compound, symmetry, method, BaP3–BaAs3 mixing energy (C2/m endmembers as reference) [meV per atom]
Ba2As5P, "Cm, no. 8", B3PW91, 6.245